Calculated properties

rhombohedral C₈Sc₃Ti₅ (R3̄m)
functional: linear response in r²SCAN
electron-phonon interaction constant λ: 0.37

tetragonal H₆Nb₂SnZr (I4/mmm)
functional: linear response in r²SCAN
electron-phonon interaction constant λ: 0.72

Sc4O3N (Pm-3m)
functional: linear response in r²SCAN
electron-phonon interaction constant λ: 0.56

tetragonal C₄NbTi₃ (I4/mmm)
functional: linear response in PBEsol
electron-phonon interaction constant λ: 0.40